Calculated properties

[HSE06 on r²SCAN geometries] InGaZnO₄ in a low-density amorphous state at 5.53 g/cm³, In atom (neighbours O at 2.05, 2.05, 2.09, 2.13 and 2.46 Å; nearest metal In at 3.28 Å; 4.41 Å from the defect) at interstitial H (charge 0; as H on metal; nearest metals Zn at 1.8 Å, In at 2.2 Å, In at 3.0 Å, Zn at 3.1 Å and Zn at 3.3 Å) (remark: a learned potential made the glass; the structure isn't a minimum in HSE06; this form is never the stable one in HSE06): Ns↑ − Ns↓ in the atom's PAW sphere = -0.003 electrons, l = 1 projected spin population in the atom's PAW augmentation sphere = -0.001 electrons, d-orbital spin population in the atom's PAW sphere = 0.003 electrons